| Crystal | Case | Theory | Remark | Result |
|---|---|---|---|---|
| Ir(CH2CHCH2)3* + O* → Ir(CH2CHCH2)2(CH2CHCH)* + OH* on Ir(211) (7.7 O/nm² precoverage) | slab area 1.82 × 10⁻¹⁴ cm² per cell | harmonic transition-state theory on rev-vdW-DF2 | this method missed its lab check on clean surfaces' barriers; a lower path, on which other bonds change too, may exist; may be too fast, as any rise to the separated fragments isn't counted | log10 of the forward rate constant in s⁻¹ (200 °C, per site at unit coverages) 1.1; log10 of the forward rate constant in s⁻¹ (300 °C, per site at unit coverages) 2.8; log10 of the forward rate constant in s⁻¹ (400 °C, per site at unit coverages) 4.0 |
| the reaction HCOOH* → COOH* + H* on Ru(0001) precovered with 5.9 CO per nm² | 1.02 nm² cell | harmonic transition-state theory on RPBE//rev-vdW-DF2 | the barrier may be too high, as the path starts above the reactants' lowest state; the reactant is unbound in this method, so this means little | log10 of the forward rate constant in s⁻¹ (200 °C) 10.0; log10 of the forward rate constant in s⁻¹ (300 °C) 10.5; log10 of the forward rate constant in s⁻¹ (400 °C) 10.9 |
| the reaction CHCCCHCHC* → CCHCHC* + CHC* on Rh(211) precovered with 5.6 O per nm² | 1.07 nm² cell | harmonic transition-state theory on optB88-vdW//rev-vdW-DF2 | the same calculation in rev-vdW-DF2 missed its lab check on clean surfaces' barriers; the layer rearranges into a higher form than its reference, and a lower one may exist; the search may have missed a lower arrangement of the layer | log10 of the forward rate constant in s⁻¹ (200 °C) 2.3; log10 of the forward rate constant in s⁻¹ (300 °C) 4.3; log10 of the forward rate constant in s⁻¹ (400 °C) 5.7; log10 of the backward rate constant in s⁻¹ (300 °C, per site at unit coverages) 0.2 |
| reaction MoH2Cp2* → MoHCp2* + H* on Mo(321) precovered with 10.8 NH per nm² | slab area 1.67 × 10⁻¹⁴ cm² per cell | harmonic transition-state theory on RPBE//rev-vdW-DF2 | a pose with a barely broken bond is lower; an adsorbed state may be short-lived; no saddle, as the path falls straight to the products; may be too fast, as any rise to the separated fragments isn't counted; the reactant is unbound in this method, so this means little | log10 of the forward rate constant in s⁻¹ (200 °C) -13.5; log10 of the forward rate constant in s⁻¹ (300 °C) -9.2; log10 of the forward rate constant in s⁻¹ (400 °C) -6.2 |